First-principles data

Crystal  Symmetry  System  Functional  Remark  Result
amorphous oxide of In and Zn in the atomic ratio 1:1  -  Zn atom (bonded to 4 O; 3.62 Å from the defect) at an O vacancy (charge 0; the missing O was bonded to 1 In and 2 Zn; nearest metals Zn at 1.7 Å, In at 1.8 Å, Zn at 2.3 Å, Zn at 3.4 Å and Zn at 3.5 Å)  DFT (r2SCAN)  not checked against measurements; a learned potential made the glass; the structure isn't a minimum in HSE06; with the core hole its sign may differ  initial-state ΔBE(Zn 1s) vs. the Zn mean in the defect-free film 0.14 eV; Zn 1s BE shift (initial state only, same atom, defective minus pristine) 0.02 eV
quartz (SiO$_2$)  P3$_2$21, no. 154  hafnium–hafnium complex (Hf$_{Si}$–Hf$_{Si}$), charge -1, spin 1/2, about C1 symmetry, nucleus: O with 2 Hf at 1.93 to 1.97 Å, 1.97 Å from the atom with the most spin  r²SCAN on HSE06 geometries  -  N↑ − N↓ in the atom's Voronoi cell 0.090 electrons